{"compound": "AlW6", "space_group": "Fmmm", "method": "PET-OMAD-S (machine-learned potential)", "formation energy per atom [eV/atom]": 0.0}
{"compound": "CuO", "system": "sheet", "method": "GGA-PBEsol", "work function φ [eV]": 5.0}
{"compound": "Ge7Ni8Si", "space_group": "Pm, monoclinic", "method": "SevenNet-0 (machine-learned potential)", "atomic volume [Å³/atom]": 13}
{"compound": "silicon carbide (SiC)", "space_group": "P-6m2, hexagonal", "method": "GGA-PBE", "density of states N(E) averaged over approximately EF ± 0.2 eV [states/eV per atom]": 0.291, "avg. Fermi velocity vF [10⁵ m/s]": 10.75, "ΔE relative to the ZB phase [meV/atom]": 1307}
{"compound": "LaLuF6", "space_group": "P2/m", "system": "+2.4% uniaxial strain along [010]", "method": "GGA-PBE", "atomic volume [Å³/atom]": 16}
{"compound": "AgCuInNi", "space_group": "F-43m, cubic", "method": "GGA-PBE", "remark": "without LO-TO splitting", "highest phonon wavenumber at q = 0 (without LO–TO splitting) [1/cm]": 175}
{"compound": "Ge2P3Si", "system": "2D slab", "method": "GGA-PBE", "unit cell dimension a [angstrom]": 3.616, "lattice parameter b [angstrom]": 21.13, "avg. NN distance rNN [angstrom]": 2.329, "vertical distance between the top and bottom atoms [angstrom]": 4.913, "d_min(Ge–first shell) [angstrom]": 2.358, "longest Ge bond length in the first coordination shell [angstrom]": 2.477}
{"compound": "Ga2SSe", "space_group": "P-6m2, hexagonal", "system": "external pressure of 1 GPa", "method": "PBE+D3(BJ)", "unit cell dimension a [angstrom]": 3.658, "unit-cell edge length c [angstrom]": 15.40, "theoretical density [g/cc]": 4.659, "avg. NN distance rNN [angstrom]": 2.397, "d_min(Se–first shell) [angstrom]": 2.441, "longest Se bond length in the first coordination shell [angstrom]": 2.441}
{"compound": "O4RuTi", "space_group": "Cmmm, orthorhombic", "method": "GGA-PBE", "theoretical density [g/cc]": 5.463, "avg. NN distance rNN [angstrom]": 1.971, "unit cell dimension a [angstrom]": 6.546, "lattice parameter b [angstrom]": 6.661, "unit-cell edge length c [angstrom]": 2.969, "average distance from the Ru site to its 6 nearest neighbors [angstrom]": 1.992}
{"compound": "Ge7Si2Sn", "space_group": "R3m, rhombohedral", "system": "under biaxial strain of +2.25% in the (0001) plane, other dimensions fixed", "method": "GGA-PBE", "ΔE vs. the undeformed cell [meV/atom]": 10.38, "mean in-plane stress σ∥ (positive = tensile) [GPa]": 3.061}
{"compound": "HfNiRu2Si4", "space_group": "Pm, monoclinic", "method": "LAK", "density of states N(E) averaged over approximately EF ± 0.2 eV [states/eV per atom]": 0.277}
{"compound": "Cu5IrMoTi3", "space_group": "Amm2, orthorhombic", "system": "external pressure of 8 GPa", "method": "GGA-PBEsol", "calculated band gap [eV]": 0.0}
{"compound": "CoGe4Ni", "space_group": "R-3m, rhombohedral", "method": "DFT-LDA", "atomic volume [Å³/atom]": 14}
{"compound": "zinc metastannate (ZnSnO3)", "space_group": "Pnma, orthorhombic", "system": "at the lattice parameters of CdSnO3", "method": "GLLB-SC", "calculated band gap [eV]": 2.8, "lab value": "ZnSnO3 (phase not stated): band gap 3.5 eV (1e+20 carriers per cm³)"}
{"compound": "Si2TiW", "space_group": "Pmc2_1, orthorhombic", "system": "+1% axial strain in the [001] direction", "method": "GGA-PBEsol", "longest W bond length in the first coordination shell [angstrom]": 2.602, "average lateral strain [%]": -0.344}
{"compound": "GaInSSe", "space_group": "P-3m1, trigonal", "system": "under biaxial strain of +3.6% in the (0001) plane, other dimensions fixed", "method": "PET-MAD-S 1.6+D3(BJ) (machine-learned potential)", "remark": "without LO-TO splitting", "highest phonon wavenumber at q = 0 (without LO–TO splitting) [1/cm]": 289}